{"compound": "gas-phase reaction PH2(OEt) → PH2(OH) + C2H4", "method": "ωB97M-V//PBE0-D3(BJ)", "remark": "not checked against measurements", "Δ‡H at 298 K (one step) [kJ mol⁻¹]": 263.3, "Gibbs activation energy of the one-step reaction at 298 K and 1 bar [kJ mol⁻¹]": 261, "Gibbs activation energy of the one-step reaction at 500 K and 1 bar [kJ mol⁻¹]": 259, "Gibbs activation energy of the one-step reaction at 700 K and 1 bar [kJ mol⁻¹]": 257}
{"compound": "gas-phase protolysis Pt(MeCp)(CH3)3 + HCOOH → Pt(HCOO)(CH3)3 + MeCpH", "system": "MeCpH: 1-methylcyclopentadiene", "method": "r2SCAN-D4//ωB97X-D3(BJ)", "remark": "the same calculation in ωB97M-V missed its lab check on activation energies; the saddle lies below the separated products", "activation enthalpy at 298 K relative to the separated reactants on the singlet surface [kJ mol⁻¹]": 33.1}
{"compound": "gas-phase reaction Hf(OEt)4 + NH3 → Hf(NH2)(OEt)3 + EtOH", "method": "ωB97M-V//PBE0-D3(BJ)", "remark": "not checked against measurements; the saddle lies below the separated products; the barrier from the reactants' complex may be much higher", "single-step enthalpy of the transition state relative to separated reactants at 298 K [kJ mol⁻¹]": 35.8, "ΔG‡ (298 K, 1 bar), one step, relative to separated reactants [kJ mol⁻¹]": 91, "ΔG‡ (500 K, 1 bar), one step, relative to separated reactants [kJ mol⁻¹]": 127, "ΔG‡ (700 K, 1 bar), one step, relative to separated reactants [kJ mol⁻¹]": 163}
{"compound": "gas-phase oxidative addition Pt(CH3)2(cod) + Si2H6 → Pt(SiH3)2(CH3)2(cod)", "system": "cod: 1,5-cyclooctadiene", "method": "r2SCAN-D4//ωB97X-D3(BJ)", "remark": "the same calculation in ωB97M-V missed its lab check on activation energies", "activation enthalpy at 298 K relative to the separated reactants on the singlet surface [kJ mol⁻¹]": 74.1}
{"compound": "gas-phase reaction ZnMe(NHMe) → ZnHMe + HN=CH2", "method": "PBE0-D3(BJ)", "remark": "not checked against measurements", "Δ‡H at 298 K (one step) [kJ mol⁻¹]": 173.7, "Δ‡S (one step, 298 K, 1 bar) [J/(mol K)]": -18}
{"compound": "gas-phase reaction Hf(OMe)4 + H2S → Hf(OMe)3(SH) + MeOH", "method": "PBE0-D3(BJ)", "remark": "not checked against measurements; the saddle lies below the separated products; the barrier from the reactants' complex may be much higher", "single-step enthalpy of the transition state relative to separated reactants at 298 K [kJ mol⁻¹]": 2.2, "activation entropy ΔS‡ at 298 K and 1 bar, elementary step, referenced to the isolated reactants [J/(mol K)]": -143}
{"compound": "gas-phase reaction Ta(NEt2)5 + NH3 → Ta(NH2)(NEt2)4 + HNEt2", "method": "PBE0-D3(BJ)", "remark": "not checked against measurements; the barrier from the reactants' complex may be much higher", "single-step enthalpy of the transition state relative to separated reactants at 298 K [kJ mol⁻¹]": 30.8, "activation entropy ΔS‡ at 298 K and 1 bar, elementary step, referenced to the isolated reactants [J/(mol K)]": -174}
{"compound": "the gas-phase reaction HfCl4 + SiH3OH → Hf(OSiH3)Cl3 + HCl", "system": "second reactant: a molecular model of a lone silanol, in its smallest model; surface modeled: silica", "method": "r2SCAN-D4//ωB97X-D3(BJ)", "remark": "not checked against measurements; the saddle lies below the separated products", "activation enthalpy at 298 K relative to the separated reactants on the singlet surface [kJ mol⁻¹]": -14.3}
{"compound": "the gas-phase reaction TiH4 + H2O → TiH3(OH) + H2", "method": "r2SCAN-D4//PBE0-D3(BJ)", "remark": "not checked against measurements; the reactants first form a complex; the barrier from the reactants' complex may be much higher", "single-step enthalpy of the transition state relative to separated reactants at 298 K [kJ mol⁻¹]": -74.0}
{"compound": "gas-phase reaction ReF6 + H2O → ReF5(OH) + HF", "method": "r2SCAN-D4//PBE0-D3(BJ)", "remark": "not checked against measurements; spin-orbit coupling is treated only roughly; the barrier from the reactants' complex may be much higher", "single-step enthalpy of the transition state relative to separated reactants at 298 K [kJ mol⁻¹]": 56.3}
{"compound": "gas-phase reaction BH2(NHtBu) → BH2(NH2) + Me2C=CH2", "method": "ωB97M-V//PBE0-D3(BJ)", "remark": "not checked against measurements", "Δ‡H at 298 K (one step) [kJ mol⁻¹]": 333.2, "Gibbs activation energy of the one-step reaction at 298 K and 1 bar [kJ mol⁻¹]": 326, "Gibbs activation energy of the one-step reaction at 500 K and 1 bar [kJ mol⁻¹]": 321, "Gibbs activation energy of the one-step reaction at 700 K and 1 bar [kJ mol⁻¹]": 315}
{"compound": "the gas-phase ligand exchange In(CH3)3 + Si2H6 → InH(CH3)2 + CH3SiH2SiH3", "method": "r2SCAN-D4//ωB97X-D3(BJ)", "remark": "not checked against measurements", "activation enthalpy at 298 K relative to the separated reactants on the singlet surface [kJ mol⁻¹]": 105.8}